First-principles data

adsorbed O atom on CO-precovered Mo(321), CO precoverage 9.0 × 10¹⁴ cm⁻², 1.11 nm² cell
functional: rev-vdW-DF2
remark: this method missed its lab check on clean surfaces; the layer rearranges into a higher form than its reference, and a lower one may exist; the layer has a lower arrangement that the search missed; the search may have missed a lower arrangement of the layer
formation energy w.r.t. H2O(g) + H2(g): -1.42 eV

O vacancy in the vicinity of the a-SiO2/a-ZrO2 interface, 4.0 Å into the amorphous ZrO2 from interface 2, at a site bonded to 3 Zr, Fermi level at the VBM of amorphous ZrO2, against O2 molecules
functional: hybrid DFT (HSE06)
remark: one site in one model; not checked against measurements
E_form(q = +1): 2.49 eV
E_form(q = 0): 6.01 eV
E_form(q = -1): 10.78 eV

interstitial Cl in amorphous InGaZnO4 (cooled at 3 K/ps), at a site where it rests at charge -1 as a chloride ion, with Cl bonded to Ga at 2.41 Å, Zn at 2.42 Å, Fermi level at the conduction band minimum, against ½Cl2
functional: HSE06 (relaxed in HSE06)
remark: a learned potential made the glass; not checked against measurements; one site in one model; includes a lasting rearrangement of the glass
E_form, charge state -1: -0.94 eV

O vacancy near the interface of SiO2 on Si3N4 (model 2), 5.4 Å into the amorphous SiO2 from interface 1, at a site bonded to 2 Si, Fermi level at the VBM of amorphous Si3N4, against O2 molecules
functional: HISS
remark: one site in one model; the carrier is trapped on other atoms nearby; its rebonding leaves an atom further out short of a bond; not checked against measurements
E_form(q = +1): 5.24 eV

H interstitial in amorphous In-Al-O (In:Al = 2:1), mean over sites, Fermi level at the conduction band minimum, against ½H2
functional: HSE06 (relaxed in HSE06)
remark: a learned potential made the glass; not checked against measurements
E_form, charge state +1: -0.56 eV
defect formation energy ΔE_f(q = -1) with q = -1 limited to hydride geometries: 0.93 eV

interstitial O near the interfaces of the Hf0.5Zr0.5O2/SiO2/Si(001) structure, 1.9 Å into the amorphous Hf0.5Zr0.5O2 from interface 3, the second interface of SiO2 with Hf0.5Zr0.5O2, bonded to 1 Hf + 1 O + 1 Zr at charge 0, bonded to 1 Hf + 1 Zr at charge -2, Fermi level at the VBM of Si, against O2 molecules
functional: DFT (r2SCAN)
remark: one site in one model; includes a wider rearrangement of the stack; the defect moves or rebonds away from this site; not converged with the cell's size; its depth differs with its charge; not checked against measurements
E_form(q = -2): -2.96 eV

H interstitial in amorphous In-Si-O (In:Si = 14:1), mean over sites, Fermi level at the conduction band minimum, against ½H2
functional: HISS
remark: a learned potential made the glass; not checked against measurements; some of its traps are shallow in r2SCAN, and may ionise in a larger cell
E_form, charge state -1: 0.90 eV

NH2NH on Ru(0001) with 1.3 hfac nm⁻² preadsorbed, 1.59 nm² cell, hfac: hexafluoroacetylacetonate
functional: rev-vdW-DF2
remark: this method missed its lab check on clean surfaces
formation energy w.r.t. NH3(g) + H2(g): -0.40 eV

SiH2I adsorbed on the Si-terminated Mo3Si(110) surface pre-covered by 14.8 F nm⁻², 1.35 nm² cell
functional: rev-vdW-DF2
remark: this method missed its lab check on clean surfaces; the surface itself rearranges; the layer rearranges into a lower form than its reference; the layer has a lower arrangement that the search missed; may include a further rebuilding of the surface
E_f [SiH4(g)/HI(g)/H2(g) reference]: -0.60 eV

CH2OH on Ir(211) with 1.6 hfac nm⁻² preadsorbed, 1.82 nm² cell, hfac: hexafluoroacetylacetonate
functional: optB88-vdW//rev-vdW-DF2
remark: the same calculation in rev-vdW-DF2 missed its lab check on clean surfaces
E_f [CH4(g)/H2O(g)/H2(g) reference]: -0.09 eV

O adsorbed at the Si termination of IrSi(011) (b < a < c axis convention) in the presence of 2.5 pre-adsorbed OH per nm², 1.57 nm² cell
functional: r2SCAN+rVV10//rev-vdW-DF2
remark: the same calculation in rev-vdW-DF2 missed its lab check on clean surfaces
formation energy w.r.t. H2O(g) + H2(g): -0.06 eV
shift in adsorption energy vs. the clean surface (positive if weaker): -0.21 eV

Al(C2H5)Cp adsorbed on Al/Cu-terminated θ-CuAl2(101)
functional: rev-vdW-DF2
remark: this method missed its lab check
formation energy relative to Al(s), CH4(g) and H2(g): 6.18 eV

an In vacancy near the interface of Al2O3 on cation-terminated In0.5Ga0.5As(001), 0.3 Å into the In0.5Ga0.5As from interface 2, the lower cation-terminated (001) face of In0.5Ga0.5As against Al2O3, at a site bonded to 2 As + 3 O, Fermi level at the VBM of In0.5Ga0.5As, against tetragonal In
functional: DFT (r2SCAN)
remark: one site in one model; includes a wider rearrangement of the stack; not converged with the cell's size; not checked against measurements
E_form(q = -1): 3.00 eV

fluorine interstitial near the heterointerface of an amorphous HfO2 film on amorphous InGaZn4O7, 1.9 Å into the amorphous HfO2 from interface 1, bonded to 3 Hf at charge +1, bonded to 4 Hf at charge -1, Fermi level at the VBM of amorphous InGaZn4O7, against F2 molecules
functional: hybrid DFT (HSE06)
remark: one site in one model; includes a wider rearrangement of the stack; the defect moves or rebonds away from this site; not checked against measurements
E_form(q = +1): -2.96 eV

interstitial O in the GeO2/Ge(001) interface region, 1.2 Å into the Ge from interface 1, bonded to 2 Ge at charge 0, bonded to 2 Ge at charge -2, Fermi level at the VBM of Ge, against O2 molecules
functional: hybrid DFT (HSE06)
remark: one site in one model; the defect moves or rebonds away from this site; not converged with the cell's size; not checked against measurements
E_form(q = 0): -2.11 eV
E_form(q = -2): -0.39 eV

RhCl(CO) adsorbed on Rh(211) with an O precoverage of 15.0 nm⁻², 1.07 nm² cell
functional: optB88-vdW//rev-vdW-DF2
remark: the same calculation in rev-vdW-DF2 missed its lab check on clean surfaces; the surface itself rearranges; the layer rearranges into a higher form than its reference, and a lower one may exist; the search may have missed a lower arrangement of the layer
formation energy relative to Rh(s), CH4(g), H2O(g), HCl(g) and H2(g): 0.96 eV